Compound & Space group & Functional & Formation energy [eV per atom] \\
\hline
cadmium zinc telluride (CdZn2Te3) & Cc, No. 9 & r2SCAN+rVV10 & -0.5 \\
silver cadmium aluminum selenide (AgCd2AlSe4) & I-42m, No. 121 & r2SCAN+rVV10 & -0.7 \\